{"formula": "rhombohedral ordered Ge0.375Si0.625", "sg": "R3m, rhombohedral", "xc": "LDA", "computed bandgap energy [eV]": 0.5}
{"formula": "FeNiSi2", "sg": "P21", "case": "+3% uniaxial strain along [100]", "xc": "PBEsol", "computed bandgap energy [eV]": 0.0}
{"formula": "Al3GaAs4", "sg": "P-43m", "case": "-2.25% biaxial strain in the (111) plane", "xc": "GW (G0W0@PBEsol)", "computed bandgap energy [eV]": 1.6, "experiment": "unstrained Ga0.25Al0.75As (alloy, F-43m): band gap 2.0 eV (300 K, indirect, Schottky barrier photoresponse)"}
{"formula": "tetragonal O6Pb2SnTi", "sg": "P4/mmm, tetragonal", "xc": "PBEsol", "computed bandgap energy [eV]": 2.1}
{"formula": "orthorhombic B7InN8", "sg": "Cmm2, orthorhombic", "xc": "HSE06@PBE", "computed bandgap energy [eV]": 3.9}
{"formula": "Pb3Mg2S4Se", "sg": "R3m", "xc": "PBE", "computed bandgap energy [eV]": 0.6}
{"formula": "Ge2In2O5", "sg": "P-3m1", "xc": "HSE06@PBE", "computed bandgap energy [eV]": 1.1}
{"formula": "monoclinic ordered Ge0.125Si0.875", "sg": "Cm, monoclinic", "case": "relaxed from the Cm phase", "xc": "GW (G0W0@PBEsol)", "computed bandgap energy [eV]": 1.0}
{"formula": "InBNP", "sg": "P3m1", "xc": "WC", "computed bandgap energy [eV]": 0.0}
{"formula": "orthorhombic Al3As2Sb", "sg": "Imm2, orthorhombic", "xc": "LDA", "computed bandgap energy [eV]": 1.1}
{"formula": "orthorhombic O6Si2Ti", "sg": "C222, orthorhombic", "case": "under 12 GPa", "xc": "PBE", "computed bandgap energy [eV]": 4.4}
{"formula": "WC-type vanadium monocarbide", "case": "(0001) in-plane biaxial strain of -1%", "xc": "PBEsol", "computed bandgap energy [eV]": 0.0, "experiment": "unstrained VC (NaCl type, Fm-3m): band gap 0 eV (a metal, no gap)"}